O diffusion along the Σ11 (332)[1-10] symmetric tilt grain boundary in bcc Mo was studied in RPBE (remark: the same calculation in r2SCAN missed its lab check), where its interstitial O migration energy along [1-10] equals 1.80 eV and its interstitial O migration energy along [11-3] equals 1.19 eV.